Simulation summary

According to r2SCAN+rVV10, a ferroelectric Pca2_1 Hf0.5Zr0.5O2(001) film sandwiched between Mo(110) electrodes under short-circuit conditions (8 cation planes thick, ordered alloy, bcc Mo strained to fit the film, abrupt single-domain model, polarization counted from cubic fluorite, with Sr in place of all the outermost cations and 1 O removed for each outermost cation at its top interface, polarized toward the top interface, planes counted from the interface that the polarization points away from) (remark: not checked against measurements; the film became distorted at an interface) has an out-of-plane polar cation–anion displacement in cation layer 2 of 0.32 angstrom, an out-of-plane polar cation–anion displacement in cation layer 3 of 0.33 angstrom, an out-of-plane polar cation–anion displacement in cation layer 4 of 0.34 angstrom, an out-of-plane polar cation–anion displacement in cation layer 5 of 0.35 angstrom, an out-of-plane polar cation–anion displacement in cation layer 6 of 0.37 angstrom and an out-of-plane polar cation–anion displacement in cation layer 7 of 0.19 angstrom.